Calculated properties

When rhombohedral NaLaTe2 (R-3m) is calculated with HSE06 hybrid DFT (remark: doubtful: it includes the strain energy of another functional's geometry), the formation energy is -1.6 eV atom⁻¹. We ran HSE06 hybrid DFT on rhombohedral Pd3In2S2 (R-3m) (remark: doubtful: it includes the strain energy of another functional's geometry) and found that its formation energy is -0.6 eV atom⁻¹. When cubic AgCdIrH6 (F-43m) is calculated with PET-MAD-S 1.6 (machine-learned potential), the formation energy is 0.0 eV atom⁻¹. When monoclinic ZrSe2S6 (C2/m) is calculated with r2SCAN+D3(BJ), the formation energy is -0.4 eV atom⁻¹.